PbAc3Ga5O14 (P321) / r2SCAN / r2SCAN gap without the coupling 3.04 eV
Sr6Sc2Al4O15 (C2) / r2SCAN / r2SCAN gap without the coupling 4.81 eV